Simulation summary

r2SCAN on HSE06 geometries run on theta-aluminum(III) oxide, pair made of interstitial hydrogen and interstitial hydrogen (H_i–H_i), charge +1, spin 1/2, about C1 symmetry, nucleus: O with 3 Al at 1.77 to 1.87 Å, 2.19 Å from the atom with the most spin (remark: this charge is never the stable one) finished: eQV_zz/h at the ¹⁷O nucleus = 2.78 MHz, net unpaired spin inside the atomic Voronoi polyhedron = 0.045 electrons
DD-PBE0 on HSE06 geometries run on cubic yttrium sesquioxide, antimony at the yttrium position (Sb_Y), charge -3, spin 1/2, on the Y site with 6 O at a mean 2.28 Å, about C2 symmetry, nucleus: O with 3 Y at 2.12 to 2.19 Å, 3.32 Å from the atom with the most spin, mean of 2 alike (remark: this charge is never the stable one; the sign means little, as η is near 1) finished: eQV_zz/h at the ¹⁷O nucleus = 1.03 MHz
r2SCAN on HSE06 geometries run on monoclinic HfO2 [P21/c], Zr on Hf's site next to interstitial N, charge 0, spin 1/2, about C1 symmetry, nucleus: O with 1 N at 1.38 Å, 2 Hf at 2.16 to 2.22 Å and 1 Zr at 2.32 Å, 1.38 Å from the atom with the most spin (remark: this charge is never the stable one) finished: eQV_zz/h at the ¹⁷O nucleus = -9.69 MHz, net unpaired spin inside the atomic Voronoi polyhedron = 0.195 electrons
r2SCAN on HSE06 geometries run on tetragonal strontium titanium trioxide [I4/mcm], iridium at the titanium position (Ir_Ti), charge +1, spin 1, about C1 symmetry, nucleus: O with 1 Ir at 1.96 Å, 1 Ti at 2.00 Å and 2 Sr at 2.65 to 2.75 Å, 1.96 Å from the atom with the most spin, mean of 2 alike (remark: some of the distortion may be the host's own) finished: eQV_zz/h at the ¹⁷O nucleus = -5.87 MHz, net unpaired spin inside the atomic Voronoi polyhedron = 0.070 electrons
r2SCAN on HSE06 geometries run on magnesium monoxide, pair made of nitrogen at the oxygen position and titanium at the magnesium position (N_O–Ti_Mg), charge 0, spin 1/2, about C4v symmetry, nucleus: O with 5 Mg at 2.12 to 2.14 Å and 1 Ti at 2.20 Å, 2.2 Å from the atom with the most spin finished: eQV_zz/h at the ¹⁷O nucleus = -0.13 MHz, net unpaired spin inside the atomic Voronoi polyhedron = -0.001 electrons
r2SCAN on HSE06 geometries run on monoclinic zirconium(IV) oxide [P21/c], molybdenum at the zirconium position (Mo_Zr), charge -1, spin 3/2, about C1 symmetry, nucleus: O with 2 Zr at 2.04 to 2.08 Å and 1 Mo at 2.06 Å, 2.06 Å from the atom with the most spin (remark: the sign means little, as η is near 1) finished: eQV_zz/h at the ¹⁷O nucleus = -1.35 MHz
HSE06 hybrid DFT run on rutile (titanium(IV) oxide), yttrium at the titanium position (Y_Ti), charge 0, spin 1/2, about C1 symmetry, nucleus: O with 3 Ti at 1.94 to 2.00 Å, 2.76 Å from the atom with the most spin (remark: the sign means little, as η is near 1) finished: eQV_zz/h at the ¹⁷O nucleus = 1.76 MHz, asymmetry parameter of the electric-field-gradient (EFG) tensor = 0.98
r2SCAN on HSE06 geometries run on hafnon (hafnium(IV) silicate), pair made of aluminum at the silicon position and fluorine at the oxygen position (Al_Si–F_O), charge +1, spin 1/2, about C1 symmetry, nucleus: O with 1 Al at 1.79 Å and 2 Hf at 2.20 to 2.36 Å, with the most spin finished: eQV_zz/h at the ¹⁷O nucleus = -10.1 MHz, net unpaired spin inside the atomic Voronoi polyhedron = 0.626 electrons
DD-PBE0 on HSE06 geometries run on hexagonal lanthanum sesquioxide, pair made of hafnium at the lanthanum position and zirconium at the lanthanum position (Hf_La–Zr_La), charge +1, spin 1/2, about Cs symmetry, nucleus: O with 1 Zr at 2.07 Å and 3 La at 2.40 to 2.44 Å, 2.07 Å from the atom with the most spin, mean of 2 alike (remark: this charge is never the stable one; the sign means little, as η is near 1) finished: eQV_zz/h at the ¹⁷O nucleus = -0.61 MHz
r2SCAN on HSE06 geometries run on low quartz (silicon(IV) oxide), pair made of sulfur at the oxygen position and the oxygen self-interstitial (S_O–O_i), charge +1, spin 1/2, about C1 symmetry, nucleus: O with 2 Si at 1.61 to 1.62 Å, 2.98 Å from the atom with the most spin finished: eQV_zz/h at the ¹⁷O nucleus = -5.06 MHz, net unpaired spin inside the atomic Voronoi polyhedron = 0.022 electrons
HSE06 hybrid DFT run on β-Ga2O3 [C2/m], S on O's site next to a vacancy of Ga, charge 0, spin 1/2, on the Ga site with 4 O at a mean 1.84 Å and the O site with 3 Ga at a mean 1.87 Å, about C1 symmetry, nucleus: O with 3 Ga at 1.92 to 1.98 Å, 2.4 Å from the atom with the most spin (remark: a lower, rearranged state exists; the sign means little, as η is near 1) finished: eQV_zz/h at the ¹⁷O nucleus = -1.21 MHz, asymmetry parameter of the electric-field-gradient (EFG) tensor = 0.98
r2SCAN on HSE06 geometries run on zinc monoxide, iridium at the zinc position (Ir_Zn), charge 0, spin 3/2, about C3v symmetry, nucleus: O with 4 Zn at 1.97 to 1.98 Å, 3.31 Å from the atom with the most spin finished: eQV_zz/h at the ¹⁷O nucleus = 0.19 MHz, net unpaired spin inside the atomic Voronoi polyhedron = 0.009 electrons